Simulation summary

| compound | symmetry | method | result |
|---|---|---|---|
| Mg$_{4}$Rh$_{4}$Ir$_{3}$P$_{6}$ | Pm-3n | DFT (PBEsol) | mass per unit volume 8.76 g/cm^3; N(E$_{F}$) 0.29 per eV per atom |
| MgAs2O6 | C2/c | DFT (PBEsol) | mass per unit volume 3.86 g/cm^3 |
| Cu3Au-type La$_{3}$In | - | r²SCAN+rVV10 | mass per unit volume 6.90 g/cm^3; energy above the lowest-energy combination of other phases 5 meV/atom; cohesive energy per atom 4.23 eV per atom; N(E$_{F}$) 1.31 per eV per atom |
| Li$_{7}$LaP$_{2}$ | R-3m | DFT (r2SCAN) | mass per unit volume 2.32 g/cm^3; energy above the lowest-energy combination of other phases 36 meV/atom; cohesive energy per atom 2.83 eV per atom; N(E$_{F}$) 0.36 per eV per atom |
| ScNiAs | Pnma | DFT (r2SCAN) | mass per unit volume 6.52 g/cm^3; energy above the lowest-energy combination of other phases -28 meV/atom; cohesive energy per atom 4.94 eV per atom; N(E$_{F}$) 0.05 per eV per atom |
| K2ZnGeS4 | I-4 | r²SCAN+rVV10 | mass per unit volume 2.92 g/cm^3; energy above the lowest-energy combination of other phases 23 meV/atom; cohesive energy per atom 3.54 eV per atom |
| PrCd$_{3}$P$_{3}$ | P6$_{3}$/mmc | DFT (r2SCAN) | mass per unit volume 5.61 g/cm^3; energy above the lowest-energy combination of other phases -18 meV/atom |
| Mg$_{2}$MnSbO$_{6}$ | P1 | r²SCAN+U | mass per unit volume 4.97 g/cm^3; energy above the lowest-energy combination of other phases 16 meV/atom |
| KRu$_{2}$P$_{2}$ | I4/mmm | DFT (PBE) | mass per unit volume 4.87 g/cm^3; cohesive energy per atom 4.91 eV per atom; N(E$_{F}$) 0.47 per eV per atom |
| ordered K$_{0.5}$Li$_{0.5}$YO$_{2}$ | R3m | DFT (r2SCAN) | mass per unit volume 4.07 g/cm^3; cohesive energy per atom 5.80 eV per atom |
| PbGe13O28 | Cmmm | r²SCAN+rVV10 | mass per unit volume 6.62 g/cm^3; energy above the lowest-energy combination of other phases 30 meV/atom; cohesive energy per atom 5.04 eV per atom |
| SrLaBrF$_{4}$ | R3m | r²SCAN+D3 | mass per unit volume 5.14 g/cm^3; energy above the lowest-energy combination of other phases 48 meV/atom |